As in place of Ge at the interface of NiGe(010) on Ge(001), 1.55×10¹⁴ per cm²
functional: DFT (r2SCAN)
remark: an idealized interface; this method failed its lab check
energy difference ΔE (Ge site in the bulk-like region of NiGe minus main interfacial site): 0.20 eV

arsenic replacing germanium or silicon at the interface of Ti5Si3(0001) on Si0.5Ge0.5(111), 1.88×10¹⁴ per cm²
functional: DFT (r2SCAN)
remark: another sort of site lies lower; the contact is strongly strained; an idealized interface; this method failed its lab check
energy difference ΔE (Ge site in the bulk-like region of Si0.5Ge0.5 minus main interfacial site): 1.44 eV
energy difference ΔE (Si site in the bulk-like region of Si0.5Ge0.5 minus main interfacial site): 1.50 eV
energy at the Si site in the sixth atomic layer of Si0.5Ge0.5 relative to the main interface site: 1.31 eV
relative energy (substituting for Ge in atomic layer 3 of Si0.5Ge0.5, vs. main interface site): 0.76 eV
E(Ge site, 1st atomic layer of Si0.5Ge0.5) − E(main interface site): 0.65 eV
E(Si site, 1st atomic layer of Ti5Si3) − E(main interface site): 0.35 eV

Sn_Si substitutional impurity at the PtSi(001)∥Si(001) interface, 0.84×10¹⁴ per cm²
functional: DFT (r2SCAN)
remark: an idealized interface; this method failed its lab check
energy difference ΔE (Si site in the bulk-like region of PtSi minus main interfacial site): 1.04 eV

As_Si substitutional impurity at the MoSi2(001)∥Si(110) interface, 1.59×10¹⁴ per cm²
functional: DFT (r2SCAN)
remark: a nearly equal site gives another shift; the contact is strongly strained; an idealized interface; this method failed its lab check
ΔE vs. main interface site (Si site, Si interior): 0.70 eV
energy on the substitutional site in the fifth atomic layer of Si relative to the main interface site: 0.53 eV
energy change on moving the impurity from the main interface site to a substitutional site in the second atomic layer of Si: 0.00 eV
energy on the substitutional site in the first atomic layer of Si relative to the main interface site: 0.04 eV
E(Si site, 1st atomic layer of MoSi2) − E(main interface site): 0.21 eV
energy difference ΔE (Si site in the bulk-like region of MoSi2 minus main interfacial site): 0.97 eV

Si in place of Ge at the interface of GeO2 on Ge(111), 1.79×10¹⁴ per cm²
functional: DFT (r2SCAN)
remark: energies inside the oxide are probably several eV too high; an idealized interface; this method failed its lab check
ΔE vs. main interface site (Ge site, Ge interior): 3.75 eV
energy for Ge-site substitution in the sixth atomic plane of Ge with respect to the main interfacial site: 3.74 eV
E(Ge site, 3rd atomic layer of Ge) − E(main interface site): 3.71 eV
energy on the substitutional site in the first atomic layer of Ge relative to the main interface site: 2.84 eV
energy of the dopant on an interfacial Ge site with respect to the main interface site: 0.00 eV
energy difference ΔE (Ge site in the bulk-like region of GeO2 minus main interfacial site): 0.02 eV

SiO2/Si(110) abrupt interface with B substituted for Si, 1.59×10¹⁴ per cm²
functional: DFT (r2SCAN)
remark: a nearly equal site gives another shift; energies inside the insulator are largely the cost of charging the slab; an idealized interface; this method failed its lab check
ΔE vs. main interface site (Si site, Si interior): 0.07 eV
energy on the substitutional site in the fifth atomic layer of Si relative to the main interface site: 0.07 eV
E(Si site, 3rd atomic layer of Si) − E(main interface site): 0.02 eV
energy change on moving the impurity from the main interface site to a substitutional site in the second atomic layer of Si: 0.00 eV
energy on the substitutional site in the first atomic layer of Si relative to the main interface site: 0.38 eV
energy difference ΔE (Si site in the bulk-like region of SiO2 minus main interfacial site): 2.93 eV

Si-on-Si0.75Ge0.25(001) heterojunction with Mg incorporated on an interfacial Ge or Si lattice site, 1.66×10¹⁴ per cm²
functional: DFT (r2SCAN)
remark: the alloy is an ordered stand-in
E(Si site, 1st atomic layer of Si0.75Ge0.25) − E(main interface site): 0.08 eV
ΔE vs. main interface site (Si site, Si interior): 0.26 eV

Si substituting for Ga at the As-terminated ErAs(001)/GaAs(001) interface, 1.56×10¹⁴ per cm²
functional: DFT (r2SCAN)
remark: a nearly equal site gives another shift; a lone dopant may differ; an idealized interface; this method failed its lab check on Si and Ge
energy difference ΔE (Ga site in the bulk-like region of GaAs minus main interfacial site): 1.03 eV
energy at the Ga site in the sixth atomic layer of GaAs relative to the main interface site: 0.58 eV
ΔE vs. main interface site (Ga site, GaAs atomic layer 4): 0.09 eV
solute energy relative to the main interface site (substituted for Ga, second atomic layer on the GaAs side): 0.00 eV